Computed values

orthorhombic CuGeO3, isolated sheet, 2 ML | r²SCAN+D3(BJ) (remark: not the ground state) | electron affinity 5.70 eV
RbLiO (Pnma), (010) surface, 8.7 Å film | GGA-PBEsol | electron affinity 1.26 eV
(10-10)-oriented Pb3MgS2Se2 surface (#166), slab thickness = 3.6 Å | r²SCAN | electron affinity 4.08 eV
(010)-oriented La4N2SSe2 surface (#12), slab thickness = 8.0 Å | GGA-PBEsol | electron affinity 2.54 eV